First-principles data

- tungsten dinitride (P6̄m2, #187): r2SCAN ΔHf -0.36 eV per atom
- Cr6AlSi2B6 (Cmmm): r2SCAN ΔHf -0.35 eV per atom
- BeAlPTe (R3m): HSE06 ΔHf -0.60 eV per atom
- Ge₃₁Si (P3m1, #156): r2SCAN ΔHf 0.00 eV per atom
- Ba2SrOs3Ir3B6 (F222): r2SCAN ΔHf -0.43 eV per atom
- FeTi₄Ge₂TaO₁₆ (C2/m, #12): r2SCAN+U ΔHf -2.76 eV per atom
- DyZrHg₂ (Fm3̄m, #225): r2SCAN ΔHf -0.35 eV per atom
- Cs₄GaAlBi₄ (P2₁/m, #11): r2SCAN ΔHf -0.47 eV per atom
- patronite vanadium tetrasulfide (C2/c, #15): r2SCAN ΔHf -0.66 eV per atom
- Rh₂WO₆ (P4₂/mnm, #136): r2SCANh ΔHf -1.55 eV per atom
- perovskite mercury titanate (R3̄c, #167): r2SCAN ΔHf -2.08 eV per atom
- rutile-type zirconia (P4₂/mnm, #136): r2SCAN ΔHf -3.69 eV per atom [expt.: ZrO2 (phase not stated): formation enthalpy -1098.2 kJ/mol]
- NdAsSe (Pnma, #62): r2SCAN+rVV10 ΔHf -1.70 eV per atom
- Y2Re3In (R-3m): revTPSS ΔHf -0.10 eV per atom
- HfIr3H (P4mm): r2SCAN ΔHf -0.64 eV per atom
- Cs₂Hg₂ZnSnSb₄ (C222, #21): HSE06 ΔHf -0.28 eV per atom
- yttrium pyrogermanate (C2/m, #12): r2SCAN+rVV10 ΔHf -2.88 eV per atom
- ScMoC₂ (P6₃/mmc, #194): r2SCAN ΔHf -0.46 eV per atom
- CuNiVO₄ (Cmcm, #63): r2SCAN ΔHf -1.73 eV per atom
- TbAu₃In₂ (P6₃/mmc, #194): r2SCAN ΔHf -0.60 eV per atom
- AgNiAuO₄ (P2/m, #10): r2SCAN ΔHf -0.45 eV per atom
- MgNi₃O₄ (Pm3̄m, #221): r2SCAN+U ΔHf -1.70 eV per atom
- SrMg₂InGaN₄ (P4₂/m, #84): r2SCAN ΔHf -0.69 eV per atom
- Mg₄HgCd₂ZnSb₁₆ (I222, #23): r2SCAN+rVV10 ΔHf -0.11 eV per atom